Crystal  Symmetry  Method  Distance to the next valence band [eV]
alpha-LiAlSiO4  R3, no. 146  r2SCAN  0.01
Ba1 Cu2 S4 Si1  I222, no. 23  r2SCAN  1.19
F6 Ge1 Sr1  R-3, no. 148  r2SCAN  0.00
F7 I1 Rb2  C2/c, no. 15  r2SCAN  0.00